Calculated properties

PET-MAD, harmonic (on a structure that the potential relaxed and DFT didn't) gives Rb2AgBiBr6 (space group I4/m, no. 87) (element: Rb) a wavenumber of the lowest-lying q = 0 optical phonon computed with an ML potential (negative for an unstable mode) of 4 cm⁻¹, a maximum phonon frequency at Γ from a machine-learned interatomic potential (no NAC) of 168 cm⁻¹, a lowest vibrational wavenumber among modes that double the unit cell (machine-learned force field, negative when imaginary) of -10 cm⁻¹, a frequency of the most unstable phonon mode with a machine-learned interatomic potential (negative, or 0 if all modes are stable) of -10 cm⁻¹ and a highest phonon frequency from a machine-learned interatomic potential of 174 cm⁻¹. PET-OMAD, harmonic (on a structure that the potential relaxed and DFT didn't) gives GaBAs2 (space group I-42d) a wavenumber of the lowest-lying q = 0 optical phonon computed with an ML potential (negative for an unstable mode) of 106 cm⁻¹, a maximum phonon frequency at Γ from a machine-learned interatomic potential (no NAC) of 617 cm⁻¹, a lowest vibrational wavenumber among modes that double the unit cell (machine-learned force field, negative when imaginary) of 79 cm⁻¹, a frequency of the most unstable phonon mode with a machine-learned interatomic potential (negative, or 0 if all modes are stable) of 0 cm⁻¹, a highest phonon frequency from a machine-learned interatomic potential of 617 cm⁻¹ and an average vibrational frequency calculated with a machine-learned force field of 287 cm⁻¹. PET-MAD, harmonic, on a structure that the potential relaxed and DFT didn't predicts that LiTaH4 (space group I41/amd, no. 141) (element: H) has a wavenumber of the lowest-lying q = 0 optical phonon computed with an ML potential (negative for an unstable mode) of 142 cm⁻¹, a maximum phonon frequency at Γ from a machine-learned interatomic potential (no NAC) of 1756 cm⁻¹, a lowest vibrational wavenumber among modes that double the unit cell (machine-learned force field, negative when imaginary) of 102 cm⁻¹, a frequency of the most unstable phonon mode with a machine-learned interatomic potential (negative, or 0 if all modes are stable) of 0 cm⁻¹, a highest phonon frequency from a machine-learned interatomic potential of 1756 cm⁻¹ and an average vibrational frequency calculated with a machine-learned force field of 944 cm⁻¹. a learned potential, harmonic, on a structure that the potential relaxed and DFT didn't predicts that Ag2InGaSe4 (space group I-4, no. 82) (element: Ag) has a wavenumber of the lowest-lying q = 0 optical phonon computed with an ML potential (negative for an unstable mode) of 23 cm⁻¹, a maximum phonon frequency at Γ from a machine-learned interatomic potential (no NAC) of 249 cm⁻¹, a lowest vibrational wavenumber among modes that double the unit cell (machine-learned force field, negative when imaginary) of 23 cm⁻¹, a frequency of the most unstable phonon mode with a machine-learned interatomic potential (negative, or 0 if all modes are stable) of 0 cm⁻¹, a highest phonon frequency from a machine-learned interatomic potential of 268 cm⁻¹ and an average vibrational frequency calculated with a machine-learned force field of 137 cm⁻¹.